Simulation summary

At the DFT (LDA) level, LaSe2 (001) in P2_1/c, monoclinic (12.6 Å thick film) shows an ionization energy of 4.89 eV.

At the vdW-DF2 level, an ultrathin sheet of Bi5SbS2Te7 in Cm, monoclinic (2 monolayers) shows an ionization energy of 5.55 eV.

According to DFT-PBEsol, the (11-20) surface of GaAl2N2P in P3m1 (5.0 Å film) has an ionization energy of 5.14 eV.

According to DFT-r2SCAN, a neutral Ga vacancy (next to 1 In and 3 Te) in a sheet of In3Ga3STe5 (60-atom cell) (remark: doubtful) has an ionization energy of 5.33 eV.

At the DFT (LDA) level, the (10-10) surface of BaPdO3 in P63mc (4.9 Å film) shows an ionization energy of 3.31 eV.

According to TASK, the (100) surface of CdHgS2 in Pna21 (14.3 Å film) has an ionization energy of 5.91 eV.

At the DFT-PBEsol level, HgTlCl (100) in P4/nmm, tetragonal (4.4 Å thick film) shows an ionization energy of 5.73 eV.

According to DFT-PBEsol, beta-AgGaO2 (100) (13.6 Å thick film) has an ionization energy of 5.61 eV.

According to r2SCAN+D3(BJ)-ATM, InGaAl2O6 (100) in C2/c, monoclinic (8.0 Å thick film) has an ionization energy of 7.75 eV.

According to DFT-r2SCAN, Ta2RuNiSn2 (110) in I-42d, tetragonal (4.3 Å thick film) has an ionization energy of 4.38 eV.

At the DFT-PBEsol level, CsTlF2 (001) in C2/m, monoclinic (16.2 Å thick film) shows an ionization energy of 5.55 eV.

According to AM05, MgZn2O3 (010) in Pmn2_1, orthorhombic (9.6 Å thick film) has an ionization energy of 4.86 eV.